| compound | space group | functional | remark | γ_surf [J m-2] |
|---|---|---|---|---|
| (100)-oriented triclinic Na2CaMg3Al2S8 surface | P1 | DFT (r2SCAN) | - | 0.55 |
| (20-21)-oriented hexagonal CaPd5 surface | P6/mmm | DFT (r2SCAN) | - | 1.41 |
| (011)-oriented orthorhombic In4P2Te3 surface | Imm2 | r²SCAN+rVV10 | - | 0.58 |
| (10-11)-oriented rhombohedral TlNbI3Br3 surface | R3 | r²SCAN+rVV10 | may be polar | 0.18 |
| (010)-oriented monoclinic Cs2Sn2Te5 surface | C2/c | r²SCAN+rVV10 | - | 0.18 |
| (221)-oriented monoclinic Cu2ZnSiSe3S surface | Cm | DFT (r2SCAN) | - | 0.47 |
| (11-20)-oriented rhombohedral LaInSn3Se5 surface | R3m | DFT (r2SCAN) | perhaps lowered by a distortion | 0.39 |
| (001)-oriented monoclinic KNaCu6S4 surface | Cm | r²SCAN+rVV10 | - | 0.46 |